DFT results

r²SCAN gives Mg-Mo co-doped m-HfO₂ (P21/c), 6.25 cat% Mg and 6.25 cat% Mo (fully relaxed, single Hf₂₈Mg₂Mo₂O₆₄ SQS) (remark: not checked against measurements) a ΔE relative to the polar Pca2_1 phase of -52.5 meV per formula unit.

ωB97X-D3(BJ) gives the product complex of the gas-phase ligand exchange Hf(N(CH3)2)3Cp + Si2H6 → HfH(N(CH3)2)2Cp + CH3N(CH3)SiH2SiH3 (S = 0) a length of the Hf–N bond that is cleaved in the reaction of 2.31 Å, a Mayer bond order of the Hf–N bond broken in the reaction of 0.40, a length of the Si–H bond that is cleaved in the reaction of 1.87 Å, a Mayer bond order of the Si–H bond broken in the reaction of 0.30, a separation of the hafnium and hydrogen atoms between which the reaction forms a bond of 1.98 Å and a Hf–H Mayer BO (bond made in the reaction) of 0.58.

r²SCAN on r²SCAN+rVV10 geometries predicts that a surface Hf atom (bonded to 4 O and 2 F, and to F of the adsorbate; 1.1 Å below the adsorbate-free surface's top heavy atom) beside intact adsorbed CF4 on fluorinated monoclinic HfO2(001), with 7.6 bridging F per nm² (coverage 0.95 per nm²) (remark: one of several forms of this termination; the surface is metastable, as it has a lower form) has a Bader charge on Hf in the ground state of 2.65 e and a q_Bader(Hf) with the core hole (hole charge included) of 2.83 e.

ωB97M-V/SMD//B3LYP-D4 predicts that the third transition state in the aqueous oxidation of the Si-Si bond of Si(OH)3-SiH2PH2 (a cluster model of phosphorus-doped silicon) by H2O2 (3 further explicit waters, etchant at 1 mol/L, multistep oxidation; at this point: Si-O forms, Si-Si breaks, O-O breaks and 2 H transfers) has a Wiberg bond order between the central Si and the leaving Si of 0.65, an IAO net charge q(Si) of the central atom of 1.62 e and an IAO-derived partial atomic charge on the Si being displaced of 0.34 e.